Computed values

[LAK] Cd₂SnPbP₄ (I4̄, no. 82): excess enthalpy over a mechanical mixture of I4̄2d CdSnP₂ and I4̄2d CdPbP₂ = 0.899 meV per atom